DFT results

## beta-Si3N4 [P63/m], silicon–hydrogen complex (Si_N–H_i), ground-state configuration in each charge state
DD-r²SCAN results
remark: the pair may not be bound; not checked against measurements
relaxation volume (charge -2, Fermi level at the valence band top): 12.4 Å³
relaxation volume (charge -2, Fermi level at the conduction band bottom): 7.9 Å³
slope of the formation energy with tensile biaxial strain in the (001) plane (charge -2, Fermi level at the valence band top): -203 meV/%
slope of the formation energy with tensile strain under uniaxial stress along [100] (charge -2, Fermi level at the valence band top, minimum over orientations): -234 meV/%
slope of the formation energy with tensile strain under uniaxial stress along [100] (charge -2, Fermi level at the valence band top, maximum over orientations): 162 meV/%

## sphalerite (ZnS), vacancy–vacancy complex (V_Zn–V_Zn), ground-state configuration in each charge state
DD-r²SCAN results
remark: the pair may not be bound; not checked against measurements
relaxation volume (charge -3, Fermi level at the valence band top): -13.0 Å³
relaxation volume (charge -3, Fermi level at the conduction band bottom): -42.6 Å³
slope of the formation energy with tensile biaxial strain in the (001) plane (charge -3, Fermi level at the valence band top, minimum over orientations): 48 meV/%
slope of the formation energy with tensile biaxial strain in the (001) plane (charge -3, Fermi level at the valence band top, maximum over orientations): 59 meV/%
slope of the formation energy with tensile strain under uniaxial stress along [110] (charge -3, Fermi level at the valence band top, minimum over orientations): 14 meV/%
slope of the formation energy with tensile strain under uniaxial stress along [110] (charge -3, Fermi level at the valence band top, maximum over orientations): 46 meV/%

## 3C-SiC [F-43m], silicon interstitial (Si_i), ground-state configuration in each charge state
r2SCAN results
remark: the spin is unsure; not checked against measurements
relaxation volume (charge +2, Fermi level at the valence band top): 8.8 Å³
relaxation volume (charge +2, Fermi level at the conduction band bottom): 7.9 Å³
slope of the formation energy with tensile biaxial strain in the (001) plane (charge +2, Fermi level at the valence band top): -168 meV/%
slope of the formation energy with tensile strain under uniaxial stress along [110] (charge +2, Fermi level at the valence band top, minimum over orientations): -95 meV/%
slope of the formation energy with tensile strain under uniaxial stress along [110] (charge +2, Fermi level at the valence band top, maximum over orientations): -83 meV/%

## bcc W, sulfur at a substitutional site (S_W)
r2SCAN results
remark: the same calculation in PBEsol missed its lab check
relaxation volume: -1.0 Å³
slope of the formation energy with tensile biaxial strain in the (110) plane (minimum over orientations): 21 meV/%
slope of the formation energy with tensile biaxial strain in the (110) plane (maximum over orientations): 26 meV/%
slope of the formation energy with tensile strain under uniaxial stress along [100] (minimum over orientations): 7 meV/%
slope of the formation energy with tensile strain under uniaxial stress along [100] (maximum over orientations): 13 meV/%

## CoSi [P213], tungsten atom occupying a cobalt lattice site (W_Co)
r2SCAN results
relaxation volume (216-site supercell): 11.2 Å³
distance from the defect atom to the nearest Si atom: 2.36 Å
displacement of the W defect atom from the center of its site: 0.06 Å
Bader charge of the W defect atom: -0.06 e

## wurtzite GaN, gold atom occupying a gallium lattice site (Au_Ga), ground-state configuration in each charge state
HSE06 results
remark: not checked against measurements
relaxation volume (charge +1, Fermi level at the valence band top): 7.9 Å³
relaxation volume (charge +1, Fermi level at the conduction band bottom): 14.0 Å³
slope of the formation energy with tensile biaxial strain in the (001) plane (charge +1, Fermi level at the valence band top): -165 meV/%
slope of the formation energy with tensile strain under uniaxial stress along [100] (charge +1, Fermi level at the valence band top): -56 meV/%

## HfZrO4 [Pc], tungsten–vacancy complex (W_Hf–V_Hf), ordered alloy, ground-state structure in each charge state
DD-r²SCAN results
remark: not checked against measurements
relaxation volume (charge -3, Fermi level at the valence band top): 5.7 Å³
relaxation volume (charge -3, Fermi level at the conduction band bottom): -0.8 Å³

## Fe [Im-3m], interstitial carbon (C_i) diffusion, ferromagnetic, highest transition state on the 3D diffusion path, C with 4 Fe neighbors
RPBE results
remark: rough, from a coarse k-mesh
relaxation volume: 11.0 Å³

## bixbyite In2O3, chromium atom occupying an indium lattice site (Cr_In), ground-state configuration in each charge state
HSE06 results
remark: not checked against measurements
relaxation volume (charge +2, Fermi level at the valence band top): -6.7 Å³
relaxation volume (charge +2, Fermi level at the conduction band bottom): 5.2 Å³

## B4 ZnO, helium in an interstitial position (He_i), ground-state configuration along the migration path
r2SCAN results
remark: not checked against measurements
relaxation volume (charge 0): 3.1 Å³

## NiSi [Pnma], silicon diffusion via vacancies, self-diffusion, cell setting with b < a < c
r2SCAN results
relaxation volume (in the lowest state): -5.1 Å³
relaxation volume (at the transition state): -0.1 Å³

## sapphire (Al2O3), molybdenum atom occupying an aluminum lattice site (Mo_Al), ground-state configuration in each charge state
HSE06 results
remark: not checked against measurements
relaxation volume (charge 0): 9.1 Å³

## rutile GeO2 [P42/mnm], arsenic–vacancy complex (As_Ge–V_Ge), ground-state configuration in each charge state
HSEsol results
remark: not checked against measurements
relaxation volume (charge -2, Fermi level at the valence band top): 4.2 Å³
relaxation volume (charge -2, Fermi level at the conduction band bottom): -12.4 Å³

## BN [F-43m], Ga on B's site next to a vacancy of B, in the lowest form on its migration path
r2SCAN results
remark: not checked against measurements
relaxation volume (charge -3, Fermi level at the valence band top): 13.3 Å³
relaxation volume (charge -3, Fermi level at the conduction band bottom): 11.7 Å³

## rock-salt TiN [Fm-3m], W on Ti's site next to a vacancy of Ti, in the lowest form on its migration path
r2SCAN results
remark: a rival form or path lies close; not checked against measurements
relaxation volume: -2.4 Å³

## cubic BAs [F-43m], boron vacancy (V_B), ground-state configuration in each charge state
DD-r²SCAN results
remark: not checked against measurements
relaxation volume (charge -2, Fermi level at the valence band top): -1.5 Å³
relaxation volume (charge -2, Fermi level at the conduction band bottom): 0.6 Å³
slope of the formation energy with tensile biaxial strain in the (001) plane (charge -2, Fermi level at the valence band top, minimum over orientations): -2 meV/%
slope of the formation energy with tensile biaxial strain in the (001) plane (charge -2, Fermi level at the valence band top, maximum over orientations): 67 meV/%
slope of the formation energy with tensile strain under uniaxial stress along [110] (charge -2, Fermi level at the valence band top, minimum over orientations): -24 meV/%
slope of the formation energy with tensile strain under uniaxial stress along [110] (charge -2, Fermi level at the valence band top, maximum over orientations): 90 meV/%

## hexagonal La2O3 [P-3m1], oxygen interstitial (O_i), ground-state configuration in each charge state
r2SCAN results
remark: not checked against measurements
relaxation volume (charge -2, Fermi level at the valence band top): 9.1 Å³
relaxation volume (charge -2, Fermi level at the conduction band bottom): 8.5 Å³
slope of the formation energy with tensile biaxial strain in the (001) plane (charge -2, Fermi level at the valence band top): -208 meV/%
slope of the formation energy with tensile strain under uniaxial stress along [100] (charge -2, Fermi level at the valence band top): -40 meV/%

## hexagonal close-packed Ru, oxygen in an interstitial position (O_i), ground-state configuration along the migration path
r2SCAN results
remark: the same calculation in PBEsol missed its lab check
relaxation volume: 11.1 Å³

## diamond cubic Si, silver at a substitutional site (Ag_Si), ground-state configuration in each charge state
r2SCAN results
remark: the spin is unsure
relaxation volume (charge -1, Fermi level at the valence band top): 3.4 Å³
relaxation volume (charge -1, Fermi level at the conduction band bottom): 6.2 Å³
slope of the formation energy with tensile biaxial strain in the (001) plane (charge -1, Fermi level at the valence band top, minimum over orientations): -175 meV/%
slope of the formation energy with tensile biaxial strain in the (001) plane (charge -1, Fermi level at the valence band top, maximum over orientations): 49 meV/%
slope of the formation energy with tensile strain under uniaxial stress along [110] (charge -1, Fermi level at the valence band top, minimum over orientations): -82 meV/%
slope of the formation energy with tensile strain under uniaxial stress along [110] (charge -1, Fermi level at the valence band top, maximum over orientations): 23 meV/%

## CuAl2 [I4/mcm], bound F–vacancy pair, with the vacancy on the Cu site,, fluorine with 2 Al in its first coordination shell
r2SCAN results
remark: rough, from a coarse k-mesh
relaxation volume: 6.1 Å³

## NbSi2 [P6222], phosphorus atom occupying a silicon lattice site (P_Si)
r2SCAN results
relaxation volume (243-site supercell): -1.3 Å³
distance from the defect atom to the nearest Nb atom: 2.57 Å
Bader charge of the P defect atom: -1.01 e

## monoclinic HfO2 [P21/c], iridium in an interstitial position (Ir_i), ground-state configuration in each charge state
DD-r²SCAN results
remark: not checked against measurements
relaxation volume (charge +2, Fermi level at the valence band top): 10.0 Å³
relaxation volume (charge +2, Fermi level at the conduction band bottom): 12.5 Å³

## rock-salt TiC [Fm-3m], nitrogen atom occupying a carbon lattice site (N_C)
r2SCAN results
remark: not checked against measurements
relaxation volume: -1.4 Å³
slope of the formation energy with tensile biaxial strain in the (001) plane: 36 meV/%
slope of the formation energy with tensile strain under uniaxial stress along [100]: 14 meV/%

## rock-salt ZrN [Fm-3m], fluorine atom occupying a nitrogen lattice site (F_N)
r2SCAN results
remark: not checked against measurements
relaxation volume: 4.0 Å³
slope of the formation energy with tensile biaxial strain in the (001) plane: -103 meV/%
slope of the formation energy with tensile strain under uniaxial stress along [100]: -42 meV/%